First-principles data

Q: What does r2SCAN give for an isolated P impurity in NTi?
A: The ΔH_sol(P on Ti site) is 3.49 eV, the solution energy of P on the Ti site at saturation is 3.49 eV, the ΔV per P-for-Ti substitution is -1.9 Å³ and the binding energy between a vacancy and substitutional phosphorus on the titanium site is 0.63 eV.